{"compound": "ScCuS₂", "space_group": "C2/m, #12", "system": "at 300 K", "method": "r²SCAN", "frequency at 50% cumulative lattice thermal conductivity [cm^-1]": 47, "frequency at 90% cumulative lattice thermal conductivity [cm^-1]": 130}